Computed values

1. Lu6WO12 (lutetium tungsten oxide) (space group R-3): HSE06 calculated minimum direct energy gap 4.37 eV
2. InAlTe3 (indium aluminum telluride) (space group Cc): r²SCAN magnetic moment per atom 0.00 Bohr magnetons per atom
3. MnP-type PdGe, Fe_{i} defect: r²SCAN Fe–host binding energy for a single guest atom -1.24 eV, relaxation volume Ω_rel of an interstitial iron atom 14.6 Å^3, M_tot(host cell + one Fe atom) − M_tot(host cell) 2.08 μ_B
4. AcTaO4 (actinium tantalum oxide) (space group Cmc21): r²SCAN formation energy per atom -3.54 eV atom⁻¹
5. Al32Si16Te15Se (space group P-4): HSEsol formation energy per atom -0.20 eV atom⁻¹
6. Zr2Cu2Ga3 intermetallic (space group I4/mmm): r²SCAN formation energy per atom -0.23 eV atom⁻¹
7. WCo7 intermetallic (space group P-6m2), P_{i} defect: r²SCAN relaxation volume Ω_rel of an interstitial phosphorus atom 23.7 Å^3, M_tot(host cell + one P atom) − M_tot(host cell) 9.66 μ_B
8. Hf3Ta3N (space group Fd-3m): r²SCAN density 14.80 g/cm3, E_compound − E_competing phases 103 meV/atom, cohesive energy of the solid 7.32 eV atom⁻¹, D(E_F) 0.89 per eV per atom
9. Ba2Zn2P3 (barium zinc phosphide) (space group C2/m), O_{i} defect: r²SCAN+rVV10 O–host binding energy for a single guest atom 3.07 eV, relaxation volume Ω_rel of an interstitial oxygen atom 3.6 Å^3, M_tot(host cell + one O atom) − M_tot(host cell) 0.00 μ_B
10. body-centered cubic W: r²SCAN formation energy per atom 0.00 eV atom⁻¹
11. YAg3Te3 (space group R-3): a search for surface states (r²SCAN+rVV10) (remark: may differ on a face or cut of like energy; a learned potential puts a cut that couldn't be used 0.06 J/m² lower) calculated energy depth to which empty surface states extend into the bandgap 0.00 eV, calculated in-gap extent of occupied surface states above the bulk VBM 0.00 eV, calculated total in-gap energy width of surface states 0.00 eV
12. BaOsGa3 intermetallic (space group Pm-3m): r²SCAN density 7.82 g/cm3, E_compound − E_competing phases -42 meV/atom, cohesive energy of the solid 4.20 eV atom⁻¹, D(E_F) 0.37 per eV per atom